DFT results

A random atom in melt-quenched amorphous InGaZnO4 (quench rate 270 K/ps) (defects: none) was studied in HSE06 ΔSCF on r²SCAN geometries (remark: not checked against measurements; a learned potential made the glass), where its avg. ΔBE(In 3d) (16 sites, vs. mean In BE of the defect-free film) equals 0.09 eV, its minimum ΔE_B(In 3d) over 16 sites, referenced to the mean for In in the defect-free film equals -0.29 eV, its In 3d core-level binding energy shift relative to the In average in the defect-free film (maximum over 16 sites) equals 0.58 eV, its site-to-site variation (1σ) in the In 3d core-level shift across 16 sites equals 0.25 eV, its In 3d BE shift vs. the defect-free film's In mean (average of the 10 sites with 5 O as bonded neighbors) equals 0.19 eV and its In 3d BE shift vs. the defect-free film's In mean (average of the 6 sites with 6 O as bonded neighbors) equals -0.09 eV.